At the r2SCAN+rVV10 level, K2PdI4 [P4/mmm] shows a density of 4.05 g/cc, an E_hull (compound itself excluded from the hull) of 34 meV/atom and a cohesive energy E_c of 2.78 eV per atom.
According to r2SCAN+rVV10, KAuI₃ [C2/m, no. 12] has a computed Kane energy E_P of the lowest direct interband transition of 1.86 eV.